{"formula": "β-ZrF₄(100) with one additional formula unit of ZrF₄", "case": "ligand transfer F* + AlCl3 → Cl* + AlFCl2, which hands Cl to the added Zr atom (originally bonded to 6 F), 1.54 nm² cell", "xc": "r²SCAN+rVV10", "equilibrium length of the newly formed Cl-Zr bond in the optimized product structure [Å]": 2.62}